First-principles data

dissociation of adsorbed cyclo[C(C(C)(CH3))CHCHC(CH2)CHCH] into cyclo[C(C(C)(CH2))CHCHC(CH2)CHCH]* and H* on Ru(0001) was studied in r2SCAN+rVV10//rev-vdW-DF2 (remark: the same calculation in rev-vdW-DF2 missed its lab check), where its activation barrier from the adsorbed reactant equals 0.79 eV.